C4H7BrINTe2 (space group Cc) by ωB97X => calculated band-gap energy 7.3 eV
InSbSSe2 (space group P3m1) by M05-2X => calculated band-gap energy 2.8 eV